First-principles data

Task: estimate the LAK on r²SCAN geometries result for an O atom (bonded to 3 Ga; 3.49 Å from the defect) at an O vacancy (charge +2; the missing O was bonded to 3 Ga; nearest metals Ga at 2.2 Å, Ga at 2.4 Å, Ga at 2.7 Å, Ga at 3.4 Å and Ga at 3.5 Å) in am-Ga₂O₃ (remark: such values missed their lab check; a learned potential made the glass).
Answer: NQCC C_Q for ¹⁷O 5.04 MHz

Q: What does optB88-vdW//rev-vdW-DF2 give for CH3CH(CH3)CH3 adsorbed on Al-terminated θ-CuAl2(001) (remark: the same calculation in rev-vdW-DF2 missed its lab check on binding energies)?
A: The ΔG_ads (harmonic approximation, 200 °C, 10 Pa) is 0.65 eV, the ΔG_ads (harmonic approximation, 300 °C, 10 Pa) is 0.86 eV and the ΔG_ads (harmonic approximation, 400 °C, 10 Pa) is 1.07 eV.

Q: What does ωB97M-V//ωB97X-D3(BJ) give for the gas-phase dissociation C2H5I⁻ (in loosely held pieces) → CH2I + CH3⁻ (parent molecule: iodoethane) (remark: not checked against measurements)?
A: The 0 K dissociation energy is 4.58 eV.

Task: estimate the harmonic transition-state theory on optB88-vdW//rev-vdW-DF2 result for the reaction Al(Me-amd)(CH3)2* → Al(Me-amd)(CH3)* + CH3* on Ru(0001) (Me-amd: N,N'-dimethylacetamidinate) (remark: the same calculation in rev-vdW-DF2 missed its lab check on barriers).
Answer: log10 of the reverse rate coefficient in s⁻¹ per surface site at 300 °C, for unit coverages of the reacting species 7.2 and log10 of the reaction probability per gas-surface collision at 300 °C 0.0